Calculated properties

At the r2SCAN+rVV10 level, amorphous La75Zr25 oxide (remark: a learned potential made the glass) shows a material density of 6.012 g/cm3, a Young's modulus of 87.5 GPa, an average coordination number of the cations of 6.42, a mean nearest-neighbour bond distance of 2.385 Å and a formation energy of -3.69 eV/atom. According to r2SCAN+rVV10, amorphous Si69P17Ca14 oxide (remark: a learned potential made the glass) has a material density of 2.450 g/cm3, a Young's modulus of 64.8 GPa, an average coordination number of the cations of 4.28, a mean nearest-neighbour bond distance of 1.756 Å and a formation energy of -2.91 eV/atom. According to DFT (r2SCAN), melt-quenched amorphous 66.7SiO2–14.7B2O3–14P2O5–4.7Al2O3 (mol%) (remark: a learned potential made the glass) has a static dielectric constant ε_0 of 4.13. At the r2SCAN with HSE06's shift level, melt-quenched amorphous P11Se89 (remark: a learned potential made the glass) shows an optical constant n at 1550 nm of 2.643. According to r2SCAN+rVV10, melt-quenched amorphous 79.5SiO2–20.5B2O3 (mol%) (remark: a learned potential made the glass) has a material density of 2.078 g/cm3, a Young's modulus of 47.6 GPa, an average coordination number of the cations of 3.65, a mean nearest-neighbour bond distance of 1.547 Å and a formation energy of -2.83 eV/atom. According to r2SCAN+rVV10, melt-quenched amorphous 69.5SiO2–19.8Al2O3–10.8TiO2 (mol%) (remark: a learned potential made the glass) has a material density of 2.506 g/cm3, a Young's modulus of 78.0 GPa, an average coordination number of the cations of 4.15, a mean nearest-neighbour bond distance of 1.701 Å and a formation energy of -3.02 eV/atom. According to r2SCAN with HSE06's shift, amorphous B0.51Si0.49O1.06N0.46 (remark: a learned potential made the glass) has a theoretical Tauc gap of 5.45 eV and an optical constant n at 633 nm of 1.582. According to DFT (r2SCAN), a-Ta52Hf30Pt18 (remark: a learned potential made the glass) has a material density of 15.94 g/cm3, an average number of nearest neighbors per atom of 12.5, a mean nearest-neighbour bond distance of 3.005 Å and a formation energy of -0.215 eV/atom. According to DFT (r2SCAN), melt-quenched amorphous 68.4ZnO–23.7Al2O3–7.9Ga2O3 (mol%) (remark: a learned potential made the glass) has a static dielectric constant ε_0 of 10.6. At the r2SCAN with HSE06's shift level, melt-quenched amorphous As20Ge17Se63 (remark: a learned potential made the glass; this method failed a lab check: Tauc gap, between like materials) shows a theoretical Tauc gap of 1.64 eV. According to DFT (r2SCAN), melt-quenched amorphous 77ZnO–13GeO2–10WO3 (mol%) (remark: a learned potential made the glass) has a static dielectric constant ε_0 of 12.6. According to r2SCAN with HSE06's shift, melt-quenched amorphous Zr0.75La0.25O1.364N0.341 (remark: a learned potential made the glass) has a theoretical Tauc gap of 3.48 eV and an optical constant n at 633 nm of 2.316. At the DFT (r2SCAN) level, melt-quenched amorphous 29Y2O3–23.7B2O3–47.3SiO2 (mol%) (remark: a learned potential made the glass) shows a static dielectric constant ε_0 of 8.78. According to r2SCAN with HSE06's shift, melt-quenched amorphous 67.5SiO2–16.6Al2O3–15.9Y2O3 (mol%) (remark: a learned potential made the glass) has a theoretical Tauc gap of 6.49 eV and an optical constant n at 633 nm of 1.637. According to r2SCAN with HSE06's shift, amorphous La50Nb38Zr12 oxide (remark: a learned potential made the glass) has a theoretical Tauc gap of 4.80 eV and an optical constant n at 633 nm of 2.107. At the DFT (r2SCAN) level, melt-quenched amorphous Si0.79B0.21O0.406N0.993 (remark: a learned potential made the glass) shows a static dielectric constant ε_0 of 6.62. At the DFT (r2SCAN) level, a-Fe43Co37Ta20 (remark: a learned potential made the glass) shows a material density of 10.71 g/cm3, an average number of nearest neighbors per atom of 12.6, a mean nearest-neighbour bond distance of 2.630 Å and a formation energy of 0.0669 eV/atom. According to r2SCAN with HSE06's shift, melt-quenched amorphous Ge15P10Se40Te35 (remark: a learned potential made the glass; this method failed a lab check: Tauc gap, between like materials) has a theoretical Tauc gap of 1.06 eV. According to DFT (r2SCAN), melt-quenched amorphous Si0.94Al0.06O1.609N0.24 (remark: a learned potential made the glass) has a static dielectric constant ε_0 of 4.46. At the r2SCAN with HSE06's shift level, melt-quenched amorphous 63ZnO–21.9In2O3–15.1Ga2O3 (mol%) (remark: a learned potential made the glass) shows an optical constant n at 633 nm of 2.051. According to r2SCAN with HSE06's shift, melt-quenched amorphous Sb19Te47S34 (remark: a learned potential made the glass) has an optical constant n at 1550 nm of 4.017. According to r2SCAN with HSE06's shift, melt-quenched amorphous Sb42Ge20Sn8Se30 (remark: a learned potential made the glass) has an optical constant n at 1550 nm of 5.170. At the r2SCAN with HSE06's shift level, melt-quenched amorphous Ge18S82 (remark: a learned potential made the glass) shows an optical constant n at 1550 nm of 2.055. At the r2SCAN with HSE06's shift level, melt-quenched amorphous SiO1.24N0.507 (remark: a learned potential made the glass) shows a theoretical Tauc gap of 5.09 eV and an optical constant n at 633 nm of 1.622. At the r2SCAN+rVV10 level, melt-quenched amorphous Ge25Se39Te36 (remark: a learned potential made the glass) shows a material density of 4.828 g/cm3, a Young's modulus of 18.2 GPa, an average number of nearest neighbors per atom of 2.52, a mean nearest-neighbour bond distance of 2.514 Å and a formation energy of -0.0772 eV/atom. At the r2SCAN+rVV10 level, melt-quenched amorphous C78H22 (1.854 g/cm3) (remark: a learned potential made the glass) shows a Young's modulus of 140 GPa, an average number of nearest neighbors per atom of 3.13, a mean nearest-neighbour bond distance of 1.435 Å, a formation energy of 0.348 eV/atom and a pressure P of 1.0 GPa. According to r2SCAN+rVV10, amorphous Si81P19 oxide (remark: a learned potential made the glass) has a material density of 2.301 g/cm3, a Young's modulus of 62.7 GPa, an average coordination number of the cations of 4.03, a mean nearest-neighbour bond distance of 1.610 Å and a formation energy of -2.81 eV/atom. According to a learned potential, amorphous As24Ge11.5Si11Se53.5 has a mass density ρ_m of 3.907 g/cm3, an atom density of 32.83 atoms/nm³ and an average number of nearest neighbors per atom of 2.701. At the r2SCAN with HSE06's shift level, melt-quenched amorphous 71.1SiO2–11.1B2O3–17.8GeO2 (mol%) (remark: a learned potential made the glass) shows a theoretical Tauc gap of 6.16 eV and an optical constant n at 633 nm of 1.485. According to r2SCAN with HSE06's shift, melt-quenched amorphous Ge35Sb15S50 (remark: a learned potential made the glass; this method failed a lab check: Tauc gap, between like materials) has a theoretical Tauc gap of 1.15 eV. At the r2SCAN with HSE06's shift level, amorphous Si6Se50Te44 (remark: a learned potential made the glass) shows an optical constant n at 1550 nm of 3.847. According to DFT (r2SCAN), amorphous Co63Zr14Y12Fe11 (remark: a learned potential made the glass) has a material density of 7.480 g/cm3, a mean nearest-neighbour bond distance of 2.739 Å and a formation energy of -0.00934 eV/atom.